Relaxed structures from a DFT study of Cr on Ge's site in Ge4SeS3 (P-1)

They can include metastable forms and reference structures, such as a clean host or a free molecule. Learned potentials proposed many of the starting structures, and made any amorphous part.

A periodic cell (CrGe31S24Se8, charge +1, atomic moments summing to 2.6 μB), relaxed in r2SCAN+rVV10 with forces of up to 0.15 eV/Å left:
64
Lattice="2.3529 -11.3034 -0.0003 -11.5463 -0.0593 -0.0006 -3.515 2.8268 -10.6645" pbc="T T T"
Ge -12.553 -7.435 -9.529
Ge -6.846 -7.273 -9.54
Ge -4.676 -4.622 -9.483
Ge -13.734 -1.876 -9.454
Ge -8.043 -1.781 -9.451
Ge -5.706 0.977 -9.488
Ge -10.289 -4.626 -9.369
Ge -11.394 0.971 -9.409
S -9.135 -7.871 -9.177
S -3.435 -7.839 -9.237
S -4.6 -2.259 -9.17
S -12.667 -5.045 -9.063
S -7.01 -4.931 -9.064
S -10.406 -2.213 -9.081
S -13.791 0.556 -9.133
S -8.09 0.638 -9.101
S -4.029 -5.032 -7.194
Se -6.334 -7.776 -7.103
S -5.122 0.614 -7.119
Se -0.532 -7.823 -7.007
S -9.787 -5.06 -7.012
S -10.91 0.614 -7.035
Se -7.526 -2.116 -6.947
Se -1.749 -2.149 -6.94
Ge -9.572 -7.468 -6.765
Ge -3.859 -7.39 -6.811
Ge -5.002 -1.783 -6.769
Ge -2.746 0.962 -6.788
Ge -1.663 -4.676 -6.72
Ge -10.777 -1.792 -6.711
Ge -8.537 0.999 -6.739
Ge -7.431 -4.636 -6.649
Ge -11.12 -3.922 -3.955
Ge -5.359 -3.816 -3.955
Ge -10.01 -9.546 -3.86
Ge -7.767 -6.743 -3.934
Ge -8.852 -1.078 -3.938
Ge -3.099 -1.032 -3.862
Ge -3.926 -9.483 -3.758
Se -5.236 -6.356 -3.794
Ge -1.901 -6.961 -3.743
Se -10.965 -6.462 -3.674
S -8.738 -3.5 -3.669
S -2.975 -3.463 -3.663
Se -12.121 -0.77 -3.72
Se -6.318 -0.709 -3.679
S -7.624 -9.139 -3.645
S -1.695 -9.21 -2.897
S -8.094 -6.317 -1.563
S -5.823 -3.512 -1.579
S -0.04 -3.512 -1.596
S -9.247 -0.683 -1.578
S -4.731 -9.103 -1.536
S -2.398 -6.242 -1.513
S 1.207 -9.164 -1.433
S -3.432 -0.745 -1.43
Ge -7.083 -9.564 -1.288
Ge -4.797 -6.663 -1.291
Ge -8.221 -3.893 -1.31
Ge -2.456 -3.834 -1.318
Ge -10.449 -6.78 -1.185
Ge -11.603 -1.164 -1.24
Ge -5.841 -1.116 -1.193
Cr -0.926 -9.814 -0.675

A periodic cell (CrGe31S24Se8, charge +3, atomic moments summing to 1.2 μB), relaxed in r2SCAN+rVV10 with forces of up to 0.12 eV/Å left:
64
Lattice="2.3529 -11.3034 -0.0003 -11.5463 -0.0593 -0.0006 -3.515 2.8268 -10.6645" pbc="T T T"
Ge -12.627 -7.337 -9.744
Ge -5.775 1.02 -9.659
Ge -6.82 -7.281 -9.505
Ge -13.698 -1.891 -9.453
Ge -8.046 -1.783 -9.47
Ge -10.303 -4.615 -9.406
Ge -4.645 -4.644 -9.443
Ge -11.356 0.943 -9.405
S -3.464 -7.816 -9.315
S -9.086 -7.89 -9.174
S -4.558 -2.29 -9.161
S -12.679 -4.996 -9.134
S -10.389 -2.22 -9.091
S -13.736 0.527 -9.128
S -8.1 0.625 -9.149
S -6.981 -4.935 -9.032
S -5.109 0.602 -7.274
Se -0.514 -7.835 -7.208
S -3.995 -5.047 -7.166
Se -6.303 -7.796 -7.086
S -9.793 -5.071 -7.069
Se -1.711 -2.172 -6.956
Se -7.498 -2.127 -6.993
S -10.868 0.592 -7.034
Ge -9.601 -7.48 -6.793
Ge -3.821 -7.416 -6.833
Ge -4.976 -1.753 -6.791
Ge -2.788 0.988 -6.823
Ge -1.62 -4.706 -6.738
Ge -10.753 -1.807 -6.696
Ge -8.492 0.977 -6.75
Ge -7.447 -4.643 -6.645
Ge -11.142 -3.901 -3.989
Ge -5.341 -3.819 -3.989
Ge -8.884 -1.072 -3.974
Ge -7.754 -6.754 -3.947
Ge -10.012 -9.539 -3.823
Ge -3.994 -9.475 -3.786
Ge -1.931 -6.925 -3.781
Ge -3.124 -1.01 -3.843
Se -10.995 -6.437 -3.699
Se -5.247 -6.346 -3.739
S -8.773 -3.483 -3.677
Se -6.366 -0.697 -3.703
S -7.622 -9.14 -3.562
S -2.981 -3.434 -3.591
Se -12.144 -0.757 -3.649
S -1.763 -9.172 -2.963
S -8.12 -6.288 -1.603
S -5.868 -3.496 -1.638
S -0.05 -3.511 -1.587
S -9.243 -0.695 -1.568
S -4.736 -9.109 -1.501
S -2.403 -6.234 -1.507
S 1.143 -9.117 -1.422
S -3.51 -0.704 -1.439
Ge -7.049 -9.611 -1.255
Ge -8.231 -3.88 -1.334
Ge -2.429 -3.858 -1.275
Ge -10.462 -6.734 -1.215
Ge -4.793 -6.661 -1.25
Ge -11.582 -1.188 -1.215
Ge -5.894 -1.11 -1.226
Cr -1.016 -9.766 -0.663

A periodic cell (CrGe31S24Se8, charge +3, atomic moments summing to 1.2 μB), relaxed in r2SCAN+rVV10 with forces of up to 0.14 eV/Å left:
64
Lattice="2.3529 -11.3034 -0.0003 -11.5463 -0.0593 -0.0006 -3.515 2.8268 -10.6645" pbc="T T T"
Ge -12.594 -7.361 -9.673
Ge -5.748 0.989 -9.578
Ge -6.81 -7.301 -9.516
Ge -4.634 -4.652 -9.455
Ge -13.712 -1.875 -9.461
Ge -8.042 -1.795 -9.47
Ge -10.298 -4.619 -9.411
Ge -11.388 0.947 -9.401
S -3.443 -7.831 -9.301
S -9.095 -7.891 -9.167
S -4.562 -2.288 -9.159
S -12.672 -4.996 -9.125
S -10.388 -2.222 -9.096
S -13.77 0.542 -9.121
S -8.093 0.616 -9.132
S -6.97 -4.955 -9.039
S -3.986 -5.054 -7.186
S -5.13 0.601 -7.205
Se -6.299 -7.805 -7.096
Se -0.532 -7.829 -7.148
S -9.783 -5.071 -7.071
Se -1.723 -2.16 -6.956
Se -7.5 -2.146 -6.987
S -10.897 0.591 -7.034
Ge -9.604 -7.473 -6.789
Ge -3.825 -7.419 -6.831
Ge -4.983 -1.778 -6.778
Ge -2.792 0.982 -6.806
Ge -7.434 -4.663 -6.652
Ge -1.61 -4.689 -6.743
Ge -10.765 -1.809 -6.706
Ge -8.53 0.963 -6.744
Ge -7.746 -6.738 -3.955
Ge -11.143 -3.895 -3.982
Ge -5.353 -3.81 -3.993
Ge -8.892 -1.066 -3.974
Ge -3.154 -0.996 -3.858
Ge -10.028 -9.516 -3.845
Ge -3.977 -9.477 -3.802
Ge -1.91 -6.935 -3.789
Se -5.235 -6.341 -3.765
Se -10.981 -6.43 -3.69
S -8.78 -3.477 -3.664
Se -12.173 -0.735 -3.691
Se -6.374 -0.698 -3.695
S -7.633 -9.128 -3.578
S -2.996 -3.424 -3.607
S -1.742 -9.189 -2.957
S -8.108 -6.288 -1.601
S -5.864 -3.494 -1.633
S -0.06 -3.475 -1.593
S -9.268 -0.679 -1.581
S -4.719 -9.117 -1.522
S -2.399 -6.236 -1.524
S 1.176 -9.12 -1.435
S -3.498 -0.712 -1.448
Ge -7.045 -9.583 -1.274
Ge -4.773 -6.678 -1.272
Ge -8.223 -3.885 -1.316
Ge -2.443 -3.848 -1.291
Ge -11.612 -1.146 -1.255
Ge -10.45 -6.732 -1.202
Ge -5.893 -1.108 -1.212
Cr -0.956 -9.794 -0.693

A periodic cell (CrGe31S24Se8, charge -1, atomic moments summing to 4 μB), relaxed in r2SCAN+rVV10 with forces of up to 0.25 eV/Å left:
64
Lattice="2.3529 -11.3034 -0.0003 -11.5463 -0.0593 -0.0006 -3.515 2.8268 -10.6645" pbc="T T T"
Cr -12.518 -7.615 -9.598
Ge -2.253 -1.733 -9.455
Ge -6.888 -7.465 -9.442
Ge -10.31 -4.668 -9.384
Ge -4.485 -4.659 -9.385
Ge -8.049 -1.792 -9.437
Ge -11.499 1.003 -9.361
Ge -5.71 1.04 -9.388
S -3.451 -7.932 -9.191
S -12.606 -5.077 -9.174
S -9.294 -7.896 -9.077
S -6.883 -5.047 -9.102
S -10.389 -2.216 -9.102
S -4.606 -2.231 -9.114
S -8.123 0.599 -9.093
S -13.885 0.675 -9.072
S -3.918 -5.093 -7.07
Se -6.342 -7.824 -6.952
Se -0.572 -7.786 -6.95
S -9.749 -5.057 -7.012
Se -7.504 -2.181 -6.956
Se -1.759 -2.14 -6.969
S -10.971 0.615 -7.003
S -5.173 0.617 -7.02
Ge -3.781 -7.515 -6.858
Ge -1.532 -4.691 -6.848
Ge -9.643 -7.469 -6.674
Ge -7.382 -4.703 -6.738
Ge -10.807 -1.792 -6.747
Ge -4.997 -1.776 -6.75
Ge -8.584 0.965 -6.735
Ge -2.797 1.031 -6.664
Ge -9.933 -9.52 -3.973
Ge -4.159 -9.52 -3.965
Ge -7.683 -6.774 -3.978
Ge -1.882 -6.773 -4.02
Ge -11.102 -3.885 -3.959
Ge -5.288 -3.89 -4.007
Ge -8.856 -1.136 -4.014
Ge -3.092 -1.106 -3.988
Se -5.165 -6.408 -3.76
Se -6.351 -0.744 -3.761
Se -10.934 -6.403 -3.699
S -8.721 -3.528 -3.688
S -2.926 -3.508 -3.681
Se -12.134 -0.739 -3.716
S -7.558 -9.173 -3.624
S -1.795 -9.169 -3.642
S -4.662 -9.185 -1.583
S 1.128 -9.128 -1.601
S -8.061 -6.334 -1.603
S -2.296 -6.326 -1.621
S -5.784 -3.529 -1.63
S -0.017 -3.463 -1.573
S -9.232 -0.718 -1.642
S -3.481 -0.679 -1.617
Ge -7.049 -9.617 -1.267
Ge -1.246 -9.557 -1.274
Ge -4.666 -6.75 -1.251
Ge -8.171 -3.918 -1.325
Ge -2.409 -3.908 -1.303
Ge -5.848 -1.116 -1.262
Ge -10.429 -6.769 -1.195
Ge -11.604 -1.085 -1.227

A periodic cell (CrGe71S54Se18, atomic moments summing to 3.3 μB), relaxed in r2SCAN+rVV10:
144
Lattice="6.8548 8.5378 -10.6638 6.9353 8.5062 10.6651 10.3842 -8.4173 -10.6642" pbc="T T T"
Se 17.725 0.9 -18.162
Ge 14.574 1.131 -17.471
Ge 14.247 -0.896 -14.648
Ge 16.46 1.884 -14.642
Ge 13.085 4.752 -14.642
Ge 18.852 4.788 -14.648
Se 18.978 2.253 -14.456
Se 14.388 -3.43 -14.389
S 16.62 -0.521 -14.37
Se 13.215 2.224 -14.415
S 15.456 5.114 -14.338
S 21.227 5.152 -14.325
S 13.773 -0.574 -12.274
S 10.309 2.234 -12.261
S 16.079 2.274 -12.269
S 12.594 5.055 -12.27
S 18.356 5.073 -12.274
S 11.49 -3.374 -12.24
Ge 11.385 -0.952 -11.967
Ge 10.207 4.653 -11.978
Ge 15.969 4.692 -11.981
Ge 13.704 1.84 -11.933
Ge 12.539 7.473 -11.917
Ge 18.28 7.485 -11.903
Cr 10.063 -6.989 -9.862
Ge 12.809 -4.423 -9.42
Ge 9.319 -1.645 -9.397
Ge 15.1 -1.615 -9.405
Ge 8.153 3.943 -9.422
Ge 13.901 4.012 -9.408
Ge 19.661 4.012 -9.406
Ge 10.498 6.771 -9.377
Ge 21.936 6.847 -9.409
Ge 11.63 1.168 -9.349
Ge 17.412 1.172 -9.339
Ge 16.22 6.825 -9.349
S 10.46 -4.708 -9.177
S 10.4 9.205 -9.155
S 21.707 9.205 -9.177
S 12.736 -2.014 -9.088
S 9.243 0.779 -9.052
S 15.027 0.79 -9.058
S 11.525 3.586 -9.077
S 17.292 3.586 -9.069
S 8.102 6.354 -9.14
S 13.834 6.427 -9.07
S 19.567 6.409 -9.081
S 16.096 9.243 -9.063
S 5.187 6.363 -7.062
S 7.605 -4.99 -7.048
S 6.384 0.704 -6.999
S 12.161 0.75 -6.988
S 10.972 6.388 -7.009
S 16.738 6.395 -6.986
Se 9.791 -2.037 -6.918
Se 8.601 3.619 -6.928
Se 14.377 3.622 -6.916
Se 13.181 9.273 -6.935
Se 18.959 9.285 -6.92
Ge 9.781 9.647 -6.855
Ge 9.984 -4.601 -6.802
Ge 7.534 6.872 -6.843
Ge 6.535 -1.701 -6.711
Ge 12.298 -1.653 -6.715
Ge 8.752 1.088 -6.685
Ge 14.529 1.098 -6.691
Ge 5.364 3.965 -6.73
Ge 11.112 3.992 -6.705
Ge 16.885 3.998 -6.704
Ge 13.338 6.749 -6.7
Ge 19.11 6.762 -6.707
Ge 15.694 9.653 -6.699
Ge 8.469 -1.018 -3.966
Ge 7.262 4.649 -3.958
Ge 9.635 7.553 -3.979
Ge 15.415 7.553 -3.956
Ge 11.856 10.317 -3.965
Ge 17.638 10.33 -3.969
Ge 14.239 -0.983 -3.943
Ge 5.017 1.867 -3.947
Ge 10.847 1.896 -3.949
Ge 13.06 4.65 -3.93
Ge 18.82 4.68 -3.932
Ge 14.237 13.25 -3.948
Ge 16.618 1.913 -3.824
Se 5.213 -0.659 -3.744
Se 10.979 -0.63 -3.73
S 7.384 2.243 -3.657
Se 9.776 5.021 -3.737
Se 15.564 5.024 -3.669
S 12.01 7.914 -3.669
S 17.785 7.927 -3.665
Se 14.363 10.724 -3.728
S 16.619 13.564 -3.676
Se 16.746 -0.587 -3.635
S 13.22 2.253 -3.603
S 18.959 2.277 -3.553
S 2.349 -0.709 -1.615
S 8.053 -0.614 -1.595
S 13.798 -0.598 -1.577
S 4.54 2.178 -1.553
S 10.316 2.218 -1.591
S 6.864 5.05 -1.591
S 12.631 5.079 -1.577
S 9.141 7.87 -1.607
S 14.911 7.895 -1.593
S 11.453 10.725 -1.6
S 13.752 13.557 -1.554
S 16.078 2.265 -1.392
Ge 7.932 1.806 -1.304
Ge 6.753 7.474 -1.335
Ge 12.517 7.503 -1.309
Ge 9.075 10.286 -1.291
Ge 11.344 13.147 -1.295
Ge 2.198 1.683 -1.22
Ge 13.631 1.805 -1.22
Ge 4.488 4.616 -1.229
Ge 10.254 4.64 -1.248
Ge 16.059 4.747 -1.155
Ge 14.867 10.307 -1.246
Ge 13.783 15.949 -1.169
Ge 5.912 1.114 1.232
Ge 10.466 6.808 1.249
Ge 11.624 1.137 1.264
Ge 8.211 3.942 1.303
Ge 13.974 3.978 1.3
Ge 12.798 9.621 1.306
S 5.829 3.54 1.579
S 11.59 3.565 1.598
S 8.095 6.366 1.586
S 13.874 6.399 1.589
S 10.407 9.223 1.592
S 12.697 12.038 1.576
S 2.934 3.515 3.594
S 8.721 3.521 3.663
Se 5.191 6.375 3.742
Se 10.959 6.4 3.732
S 7.555 9.167 3.683
Se 9.783 12.047 3.739
Ge 5.306 3.835 3.939
Ge 11.096 3.87 3.966
Ge 7.698 6.759 3.955
Ge 9.932 9.521 3.963
Ge 9.65 7.426 6.667

A periodic cell (CrGe71S54Se18, charge -2, atomic moments summing to 3.3 μB), relaxed in r2SCAN+rVV10:
144
Lattice="6.8548 8.5378 -10.6638 6.9353 8.5062 10.6651 10.3842 -8.4173 -10.6642" pbc="T T T"
Se 17.751 0.89 -18.307
Ge 14.592 1.142 -17.493
Ge 14.222 -0.935 -14.636
Ge 16.441 1.884 -14.642
Ge 13.06 4.766 -14.618
Ge 18.869 4.811 -14.639
Se 18.963 2.263 -14.475
S 16.6 -0.525 -14.38
Se 13.201 2.23 -14.419
S 15.435 5.126 -14.332
S 21.238 5.149 -14.295
S 13.75 -0.566 -12.272
S 10.26 2.268 -12.27
S 16.061 2.282 -12.272
S 12.563 5.08 -12.261
S 18.342 5.093 -12.272
S 11.445 -3.346 -12.216
Ge 11.354 -0.93 -11.972
Ge 10.16 4.687 -11.988
Ge 15.958 4.706 -11.982
Ge 13.683 1.846 -11.94
Ge 12.507 7.514 -11.934
Ge 18.251 7.511 -11.9
Cr 10.051 -6.98 -10.113
Ge 12.736 -4.411 -9.471
Ge 8.147 3.94 -9.459
Ge 21.914 6.915 -9.468
Ge 9.335 -1.669 -9.382
Ge 15.089 -1.624 -9.396
Ge 13.9 4.007 -9.411
Ge 19.664 4.025 -9.403
Ge 10.508 6.769 -9.399
Ge 11.634 1.164 -9.347
Ge 17.419 1.165 -9.322
Ge 16.223 6.825 -9.346
S 10.374 -4.688 -9.185
S 10.416 9.204 -9.156
S 21.679 9.282 -9.185
S 12.716 -1.977 -9.086
S 9.256 0.769 -9.057
S 15.035 0.787 -9.051
S 11.529 3.585 -9.074
S 17.29 3.578 -9.064
S 8.118 6.34 -9.135
S 13.836 6.412 -9.065
S 19.526 6.419 -9.081
S 16.114 9.235 -9.065
S 5.19 6.397 -7.095
S 7.59 -4.974 -7.03
S 6.396 0.705 -7.002
S 12.162 0.764 -6.981
Se 8.611 3.621 -6.956
S 10.982 6.39 -7.012
S 16.73 6.397 -6.984
Se 13.182 9.269 -6.965
Se 9.793 -2.036 -6.902
Se 14.384 3.622 -6.916
Se 18.963 9.284 -6.901
Ge 9.751 9.649 -6.863
Ge 9.98 -4.618 -6.825
Ge 7.531 6.911 -6.849
Ge 6.542 -1.697 -6.714
Ge 12.299 -1.642 -6.713
Ge 8.773 1.089 -6.699
Ge 14.532 1.1 -6.681
Ge 5.366 4.009 -6.727
Ge 11.113 4 -6.708
Ge 16.89 3.998 -6.696
Ge 13.342 6.755 -6.702
Ge 19.106 6.757 -6.705
Ge 15.69 9.647 -6.706
Ge 8.444 -1.001 -3.952
Ge 10.811 1.911 -3.958
Ge 7.304 4.641 -3.994
Ge 13.058 4.652 -3.964
Ge 9.633 7.551 -4.002
Ge 15.387 7.577 -3.971
Ge 11.861 10.284 -3.995
Ge 17.616 10.353 -3.959
Ge 14.298 -0.98 -3.882
Ge 5.078 1.91 -3.887
Ge 16.61 1.889 -3.911
Ge 18.812 4.603 -3.872
Ge 14.186 13.213 -3.89
Se 9.804 5.029 -3.771
Se 14.38 10.644 -3.823
Se 5.183 -0.649 -3.745
Se 10.952 -0.616 -3.73
S 7.5 2.235 -3.741
Se 4.003 4.958 -3.7
Se 15.561 5.037 -3.728
S 12.005 7.886 -3.702
S 17.761 7.95 -3.671
S 16.586 13.604 -3.666
S 13.197 2.257 -3.65
Se 16.765 -0.563 -3.45
S 18.89 2.243 -3.386
S 8.023 -0.572 -1.598
S 4.809 2.167 -1.561
S 10.323 2.234 -1.609
S 6.933 5.069 -1.621
S 12.646 5.07 -1.602
S 9.139 7.874 -1.626
S 14.899 7.908 -1.62
S 11.442 10.652 -1.623
S 13.788 13.33 -1.574
S 2.403 -0.728 -1.476
S 13.759 -0.567 -1.547
S 15.955 2.356 -1.5
Ge 7.877 1.866 -1.361
Ge 6.759 7.466 -1.355
Ge 13.555 1.864 -1.263
Ge 10.268 4.631 -1.274
Ge 12.532 7.494 -1.336
Ge 9.074 10.282 -1.316
Ge 14.798 10.371 -1.32
Ge 11.464 13.085 -1.278
Ge 4.581 4.49 -1.218
Ge 15.981 4.808 -1.215
Ge 1.933 1.567 -0.923
Ge 13.868 16.242 -0.864
Ge 5.916 1.121 1.182
Ge 11.651 1.122 1.279
Ge 8.211 3.944 1.305
Ge 13.982 3.962 1.312
Ge 10.475 6.807 1.264
Ge 12.804 9.615 1.308
S 5.832 3.545 1.584
S 11.594 3.554 1.602
S 8.102 6.369 1.608
S 13.884 6.388 1.594
S 10.411 9.219 1.612
S 12.692 12.029 1.578
S 2.91 3.517 3.565
S 8.724 3.522 3.658
Se 10.962 6.407 3.743
S 7.553 9.173 3.709
Se 5.184 6.377 3.765
Se 9.785 12.062 3.756
Ge 5.272 3.83 3.946
Ge 11.096 3.872 3.964
Ge 7.692 6.759 3.981
Ge 9.938 9.536 3.985
Ge 9.585 7.485 6.79

A periodic cell (CrGe71S54Se18, charge -1, atomic moments summing to 3.9 μB), relaxed in r2SCAN+rVV10:
144
Lattice="6.8548 8.5378 -10.6638 6.9353 8.5062 10.6651 10.3842 -8.4173 -10.6642" pbc="T T T"
Se 17.787 0.85 -18.198
Ge 14.588 1.131 -17.483
Ge 14.248 -0.907 -14.652
Ge 16.466 1.879 -14.652
Ge 13.082 4.75 -14.637
Ge 18.858 4.792 -14.65
Se 18.984 2.256 -14.457
Se 14.39 -3.437 -14.384
S 16.621 -0.527 -14.374
Se 13.219 2.223 -14.411
S 15.453 5.113 -14.333
S 21.23 5.148 -14.317
S 13.767 -0.578 -12.277
S 10.303 2.237 -12.263
S 16.08 2.273 -12.269
S 12.591 5.06 -12.266
S 18.358 5.08 -12.274
S 11.477 -3.378 -12.242
Ge 11.377 -0.958 -11.969
Ge 10.201 4.656 -11.974
Ge 15.972 4.692 -11.979
Ge 13.707 1.836 -11.931
Ge 12.536 7.482 -11.915
Ge 18.283 7.497 -11.903
Cr 10.143 -7.066 -10.064
Ge 12.739 -4.44 -9.417
Ge 9.335 -1.681 -9.384
Ge 15.082 -1.626 -9.409
Ge 11.634 1.158 -9.354
Ge 8.159 3.935 -9.425
Ge 13.896 4.008 -9.413
Ge 19.663 4.026 -9.41
Ge 10.498 6.771 -9.38
Ge 16.223 6.83 -9.351
Ge 21.932 6.912 -9.406
Ge 17.41 1.172 -9.342
S 10.401 -4.728 -9.166
S 21.71 9.258 -9.165
S 12.718 -2.01 -9.091
S 9.254 0.76 -9.058
S 15.026 0.786 -9.062
S 11.522 3.58 -9.076
S 17.291 3.587 -9.072
S 8.112 6.334 -9.125
S 13.834 6.421 -9.072
S 19.553 6.42 -9.081
S 10.419 9.2 -9.136
S 16.121 9.243 -9.066
S 5.192 6.381 -7.064
S 7.597 -4.986 -7.034
S 6.394 0.692 -7.002
S 12.159 0.751 -6.991
S 10.978 6.383 -7.008
S 16.731 6.397 -6.99
Se 9.788 -2.041 -6.9
Se 8.613 3.596 -6.936
Se 14.382 3.618 -6.924
Se 13.194 9.266 -6.937
Se 18.955 9.285 -6.9
Ge 9.985 -4.62 -6.814
Ge 7.555 6.865 -6.813
Ge 9.79 9.629 -6.82
Ge 6.543 -1.712 -6.718
Ge 12.292 -1.655 -6.717
Ge 8.769 1.066 -6.694
Ge 14.529 1.094 -6.693
Ge 5.367 3.99 -6.734
Ge 11.116 3.987 -6.703
Ge 16.888 3.999 -6.704
Ge 13.344 6.746 -6.702
Ge 19.105 6.764 -6.708
Ge 15.705 9.644 -6.703
Ge 8.464 -1.018 -3.965
Ge 10.828 1.902 -3.963
Ge 7.266 4.642 -3.969
Ge 13.051 4.658 -3.952
Ge 9.633 7.558 -3.988
Ge 15.409 7.57 -3.966
Ge 11.862 10.318 -3.97
Ge 17.639 10.338 -3.972
Ge 14.256 -0.986 -3.939
Ge 5.029 1.877 -3.925
Ge 16.618 1.908 -3.904
Ge 18.821 4.662 -3.931
Ge 14.224 13.248 -3.92
Se 5.201 -0.657 -3.737
Se 10.972 -0.625 -3.73
S 7.41 2.236 -3.67
Se 9.776 5.029 -3.739
Se 15.556 5.038 -3.707
S 12.008 7.913 -3.676
S 17.781 7.937 -3.667
Se 14.373 10.71 -3.743
S 16.609 13.582 -3.663
Se 16.749 -0.589 -3.613
S 13.202 2.258 -3.639
S 18.954 2.276 -3.536
S 2.339 -0.696 -1.574
S 8.052 -0.61 -1.595
S 13.797 -0.586 -1.578
S 4.586 2.174 -1.551
S 10.322 2.217 -1.6
S 6.877 5.052 -1.595
S 12.636 5.075 -1.59
S 9.14 7.865 -1.611
S 14.91 7.894 -1.604
S 11.452 10.714 -1.598
S 16.059 2.278 -1.507
S 13.76 13.521 -1.549
Ge 7.929 1.814 -1.312
Ge 13.638 1.826 -1.258
Ge 10.262 4.633 -1.254
Ge 6.752 7.472 -1.339
Ge 12.523 7.498 -1.316
Ge 9.077 10.283 -1.292
Ge 14.858 10.314 -1.258
Ge 11.371 13.141 -1.284
Ge 2.159 1.692 -1.152
Ge 4.504 4.586 -1.224
Ge 16.04 4.735 -1.194
Ge 13.771 15.992 -1.097
Ge 5.919 1.104 1.228
Ge 11.664 1.124 1.277
Ge 8.202 3.938 1.308
Ge 13.989 3.956 1.313
Ge 10.466 6.806 1.256
Ge 12.805 9.619 1.309
S 5.823 3.532 1.581
S 11.598 3.552 1.597
S 8.094 6.364 1.592
S 13.885 6.383 1.587
S 10.411 9.222 1.597
S 12.701 12.034 1.576
S 2.913 3.508 3.592
S 8.726 3.516 3.661
Se 5.182 6.374 3.74
Se 10.963 6.4 3.731
S 7.55 9.167 3.682
Se 9.786 12.054 3.736
Ge 5.278 3.83 3.936
Ge 11.101 3.868 3.959
Ge 7.69 6.758 3.963
Ge 9.929 9.528 3.967
Ge 9.629 7.449 6.709

A periodic cell (CrGe71S54Se18, charge +1, atomic moments summing to 2.6 μB), relaxed in r2SCAN+rVV10:
144
Lattice="6.8548 8.5378 -10.6638 6.9353 8.5062 10.6651 10.3842 -8.4173 -10.6642" pbc="T T T"
Se 17.798 0.842 -18.33
Ge 14.643 1.154 -17.513
Ge 14.263 -0.901 -14.657
Ge 13.099 4.732 -14.653
Ge 18.853 4.774 -14.655
Ge 16.482 1.864 -14.648
Se 14.39 -3.436 -14.393
S 16.637 -0.539 -14.38
Se 13.236 2.207 -14.441
S 15.47 5.091 -14.356
S 21.227 5.151 -14.323
S 13.785 -0.579 -12.287
S 10.325 2.214 -12.271
S 16.089 2.261 -12.283
S 12.616 5.042 -12.278
S 18.366 5.064 -12.284
S 11.491 -3.374 -12.241
Ge 11.397 -0.945 -11.981
Ge 10.237 4.627 -11.972
Ge 15.977 4.677 -11.994
Ge 13.713 1.836 -11.948
Ge 12.569 7.453 -11.911
Ge 18.275 7.475 -11.915
Cr 10.192 -7.098 -10.072
Ge 12.813 -4.48 -9.456
Ge 9.309 -1.664 -9.427
Ge 15.106 -1.641 -9.418
Ge 11.649 1.133 -9.364
Ge 8.182 3.884 -9.425
Ge 13.921 3.992 -9.417
Ge 19.684 4.005 -9.42
Ge 10.56 6.714 -9.377
Ge 16.25 6.814 -9.357
Ge 21.983 6.849 -9.447
S 10.4 -4.873 -9.261
Ge 17.426 1.159 -9.346
S 21.853 9.289 -9.257
S 8.157 6.29 -9.165
S 10.465 9.157 -9.176
S 12.725 -2.078 -9.114
S 9.257 0.74 -9.062
S 15.035 0.769 -9.075
S 11.54 3.553 -9.083
S 17.309 3.581 -9.08
S 13.862 6.412 -9.075
S 19.619 6.426 -9.104
S 16.129 9.238 -9.073
S 7.599 -4.985 -7.062
S 5.216 6.377 -7.106
Se 9.821 -2.123 -6.967
S 6.387 0.702 -7
S 12.173 0.708 -7.005
S 11.006 6.362 -7.009
S 16.78 6.396 -7
Se 19.044 9.281 -6.972
Se 8.626 3.583 -6.928
Se 14.395 3.609 -6.926
Ge 7.575 6.85 -6.899
Se 13.213 9.26 -6.935
Ge 9.81 9.611 -6.906
Ge 9.979 -4.678 -6.845
Ge 6.538 -1.701 -6.716
Ge 12.317 -1.703 -6.741
Ge 8.76 1.057 -6.691
Ge 14.542 1.076 -6.71
Ge 5.377 3.971 -6.749
Ge 11.142 3.96 -6.712
Ge 16.908 3.992 -6.718
Ge 13.374 6.732 -6.702
Ge 19.158 6.759 -6.729
Ge 15.717 9.659 -6.705
Ge 8.479 -1.042 -3.98
Ge 10.849 1.879 -3.968
Ge 7.253 4.641 -3.957
Ge 9.641 7.543 -3.991
Ge 15.43 7.552 -3.975
Ge 11.863 10.325 -3.966
Ge 17.659 10.319 -3.981
Ge 14.226 -0.985 -3.938
Ge 4.987 1.857 -3.937
Ge 16.616 1.916 -3.861
Ge 13.058 4.647 -3.939
Ge 18.821 4.689 -3.922
Ge 14.24 13.271 -3.933
Se 8.613 10.653 -3.81
Se 5.218 -0.668 -3.74
Se 10.989 -0.652 -3.747
Se 9.771 5.007 -3.745
Se 15.565 5.026 -3.684
S 12.018 7.917 -3.679
S 17.804 7.915 -3.681
Se 14.366 10.75 -3.713
S 16.625 13.554 -3.671
Se 16.738 -0.579 -3.588
S 7.349 2.236 -3.641
S 13.218 2.245 -3.616
S 18.949 2.277 -3.5
S 2.364 -0.719 -1.626
S 8.075 -0.63 -1.607
S 13.796 -0.6 -1.58
S 10.326 2.205 -1.607
S 6.851 5.042 -1.59
S 12.63 5.08 -1.59
S 9.155 7.861 -1.617
S 14.928 7.894 -1.612
S 11.457 10.742 -1.603
S 4.464 2.174 -1.52
S 16.083 2.267 -1.46
S 13.744 13.634 -1.517
Ge 7.949 1.789 -1.296
Ge 10.254 4.631 -1.262
Ge 6.764 7.474 -1.342
Ge 12.528 7.507 -1.326
Ge 9.075 10.28 -1.303
Ge 11.323 13.161 -1.291
Ge 2.167 1.629 -1.219
Ge 13.624 1.801 -1.234
Ge 4.471 4.635 -1.229
Ge 16.057 4.758 -1.169
Ge 14.884 10.298 -1.233
Ge 13.834 15.991 -1.17
Ge 5.964 1.095 1.227
Ge 11.634 1.146 1.226
Ge 10.474 6.797 1.235
Ge 8.213 3.937 1.296
Ge 13.957 3.985 1.277
Ge 12.807 9.606 1.302
S 5.831 3.522 1.568
S 11.578 3.563 1.585
S 8.101 6.362 1.574
S 13.87 6.401 1.58
S 10.413 9.21 1.579
S 12.717 12.024 1.567
S 2.926 3.485 3.551
S 8.718 3.525 3.659
Se 5.189 6.364 3.736
Se 10.962 6.404 3.73
S 7.564 9.16 3.683
Se 9.797 12.056 3.731
Ge 5.303 3.823 3.922
Ge 7.703 6.749 3.935
Ge 9.945 9.524 3.941
Ge 11.094 3.873 3.958
Ge 9.674 7.4 6.626
